r²SCAN predicts that a neutral missing Ge atom (VGe) in Ni5GeAs (P4/mmm) (28-atom cell, from the pure elements) has a ΔE_f of 2.66 eV.
PET-OMAD-S (machine-learned potential) gives the (101) surface of Nb5Ir4Pd (P4/mmm) (5.6 Å film) a surface formation energy of 2.80 J m⁻².
GGA-PBEsol gives Ta2Ti3WMo10 (Pmmm) a D(E) averaged from about 0.4 eV below to about 0.4 eV above E_F of 0.806 states/eV per atom, a VRH shear modulus G of 85.63 GPa, an E_Hill of 229.6 GPa, a maximum zone-centre vibrational frequency of the computational cell of 295.1 cm-1, a mixing energy relative to TaW2Mo5 and TaTi2Mo5 in the P42/mmc structure of -25.61 meV per atom and a Poisson's ratio ν_H in the Hill approximation of 0.341.
B1WC gives a neutral Ca vacancy in CaHe2ZrF6 (Fm-3m) (40-atom cell) a total spin moment per cell of 2 Bohr magnetons.